[PBEsol on HSE06 geometries] HfSiO4 (hafnium(IV) silicate) (I4_1/amd), F_O-Si_Hf complex, charge 0, spin 1/2, about C1 symmetry, nucleus: Hf with 8 O at 2.05 to 2.30 Å, 3.17 Å from the atom with the most spin: net spin on the atom (in its Voronoi cell) = 0.001 electrons
[HSE06 hybrid DFT] 4H-carborundum (P6_3mc), Ti_Si-H_i complex, 4H polytype, charge 0, spin 1/2, on the quasi-cubic site of Si, about Cs symmetry, nucleus: Si with 4 C at 1.84 to 1.93 Å, 2.83 Å from the atom with the most spin (remark: this charge is never the stable one): net spin on the atom (in its Voronoi cell) = 0.015 electrons, net s spin on the atom (in its PAW sphere) = 0.005 electrons, net d spin on the atom (in its PAW sphere) = 0.006 electrons
[r²SCAN on HSE06 geometries] C (Fd-3m), Ge on C's site next to a vacancy of C, charge +1, spin 1/2, about C2h symmetry, nucleus: C with 4 C at 1.54 to 1.56 Å, 2.46 Å from the atom with the most spin, mean of 2 alike: net spin on the atom (in its Voronoi cell) = 0.017 electrons
[r²SCAN on HSE06 geometries] m-zirconium oxide, Ga_Zr-Sc_Zr complex, charge -1, spin 1/2, about C1 symmetry, nucleus: O with 3 Zr at 2.05 to 2.20 Å, 2.73 Å from the atom with the most spin (remark: this charge is never the stable one): net spin on the atom (in its Voronoi cell) = 0.058 electrons
[r²SCAN on HSE06 geometries] tetragonal rutile tin(IV) oxide, Ca_Sn, charge +1, spin 3/2, about Cs symmetry, nucleus: Sn with 6 O at 1.99 to 2.15 Å, 2.15 Å from the atom with the most spin (remark: the ground state is unsure): net spin on the atom (in its Voronoi cell) = -0.008 electrons
[DD-PBE0 on HSE06 geometries] monoclinic hafnium dioxide (P2_1/c), Sc_Hf-Si_Hf complex, charge 0, spin 1/2, about C1 symmetry, nucleus: Hf with 7 O at 2.02 to 2.33 Å, 3.54 Å from the atom with the most spin (remark: a lower, rearranged state exists): net spin on the atom (in its Voronoi cell) = -0.001 electrons
[PBEsol on HSE06 geometries] AlN (aluminium nitride), Mg_Al-O_N complex, charge +1, spin 1/2, about Cs symmetry, nucleus: Mg with 3 N at 1.98 to 2.21 Å and 1 O at 2.02 Å, part of the defect, 2.21 Å from the atom with the most spin: net spin on the atom (in its Voronoi cell) = 0.019 electrons
[HSE06 hybrid DFT] HfZrO4 (hafnium zirconate) (Pc), Ga_Hf-W_Hf complex, polar orthorhombic phase, Hf and Zr in alternate (001) planes, charge -2, spin 3/2, about C1 symmetry, nucleus: Hf with 7 O at 2.04 to 2.26 Å, 3.43 Å from the atom with the most spin: net spin on the atom (in its Voronoi cell) = 0.007 electrons, net d spin on the atom (in its PAW sphere) = 0.005 electrons